Calculated properties

Al2Pd9Sb (space group P4/mmm) was studied in r²SCAN, where its average QTAIM charge of Pd equals -0.46 e, its average QTAIM charge of Al equals 1.72 e and its average QTAIM charge of Sb equals 0.68 e.
Cu2SrSiS4 (space group I222) was studied in r²SCAN, where its average QTAIM charge of Sr equals 1.58 e, its average QTAIM charge of Cu equals 0.46 e, its average QTAIM charge of Si equals 2.68 e and its average QTAIM charge of S equals -1.29 e.
ScIr2Si2 (space group I4/mmm) was studied in r²SCAN, where its average QTAIM charge of Sc equals 1.68 e, its average QTAIM charge of Ir equals -1.75 e and its average QTAIM charge of Si equals 0.91 e.
BaThF6 (space group P-1) was studied in r²SCAN, where its average QTAIM charge of Ba equals 1.76 e, its average QTAIM charge of Th equals 3.04 e and its average QTAIM charge of F equals -0.80 e.